First-principles data

| Compound | Symmetry | System | experiment | Method | Result |
|---|---|---|---|---|---|
| GaCl2 | Pnna | - | - | r2SCAN+rVV10 | magnetization M 0.00 μ_B/atom |
| Ba6Bi3KSrTe3 | R3 | - | - | HSE06 | calculated band gap 1.65 eV |
| Co3GaGe2 | P6/mmm | - | - | r2SCAN | modulus of rigidity 90 GPa; elastic modulus 224 GPa |
| MnNi | Imma | - | - | r2SCAN | average formation energy E_f for a vacancy set 1.32 eV |
| Y6Cu23 | Fm-3m | - | - | r2SCAN | V/N 15.1 Å³/atom |
| Al4As2CsRu10Ti4 | I4/mmm | - | - | r2SCAN | bulk modulus K 98 GPa |
| Ge4SiZr4 | Pmmn | - | - | r2SCAN | enthalpy of formation -0.78 eV atom⁻¹ |
| B2FeIr4 | P-3m1 | - | - | r2SCAN | calculated band gap 0.00 eV |
| AuPd | I41/amd | - | - | r2SCAN | enthalpy of formation -0.11 eV atom⁻¹ |
| BaILiTe | P-3m1 | (11-20) surface, atoms: as cut, against: InP | - | r2SCAN+rVV10 | ionisation potential from a semi-local functional 4.93 eV; E_vac − E_CBM (semilocal DFT) 1.98 eV; E_CBM − E_CBM(InP) at the semi-local DFT level 2.34 eV; hole injection barrier from InP without a hybrid functional -0.45 eV; lower of the electron and hole injection barriers from InP in non-hybrid DFT -0.45 eV |
| Nb3ScSe4Si4 | P4mm | - | - | r2SCAN+rVV10 | mass density 5.62 g/cm^3; energy relative to competing phases 114 meV atom⁻¹; energy of cohesion 5.42 eV atom⁻¹; Fermi-level density of states 0.32 per eV per atom |
| VMnCoIr5 | P4/mmm | - | - | r2SCAN | modulus of rigidity 173 GPa; elastic modulus 430 GPa |
| Cl3Ga | Cmce | - | - | r2SCAN, averaged at 300 K, over all directions | average effective mass of holes 4.27 m0 |
| wurtzite TeZn | P63mc | - | TeZn (F-43m): density = 5.51 g/cm³ (300 K), cohesive energy = 2.28 eV per atom (heats of formation) | r2SCAN+rVV10 | mass density 5.68 g/cm^3; energy relative to competing phases 6 meV atom⁻¹; energy of cohesion 2.60 eV atom⁻¹ |
| λ-O5Ta2 | - | - | O5Ta2 (phase not stated): density = 8.2 g/cm³ (given as specific gravity), cohesive energy = 7.16 eV per atom (atomization enthalpy at 298 K, from measured heats, thermochemical cycle) | r2SCAN | mass density 8.51 g/cm^3; energy relative to competing phases 22 meV atom⁻¹; energy of cohesion 7.37 eV atom⁻¹ |
| BaCu2SeTe | Pnma | - | - | HSE06+D3 | V/N 22.4 Å³/atom |
| CdBe3Te4 | P-43m | - | - | r2SCAN+rVV10 | enthalpy of formation -0.41 eV atom⁻¹ |
| As2CdMgZn | P21/m | - | - | r2SCAN | magnetization M 0.00 μ_B/atom |
| CsY2CuSe4 | Cmcm | - | - | HSE06 | enthalpy of formation -1.71 eV atom⁻¹ |
| BaCa7O48Ta16 | Cm | no spin | - | r2SCANh | calculated band gap 3.88 eV |
| Pd5Pt12Sr7 | P-43m | neutral vacant palladium site | - | r2SCAN | change in net magnetic moment per vacancy 0.00 Bohr magnetons |
| Gd2O6Ru | P212121 | - | - | r2SCAN | V/N 13.2 Å³/atom |
| As8Mg7Na2Sn2 | P-4m2 | - | - | r2SCAN+rVV10 | V/N 24.8 Å³/atom |
| Ge4K2Ni4Sr | I4/mmm | - | - | r2SCAN+rVV10 | bulk modulus K 19 GPa |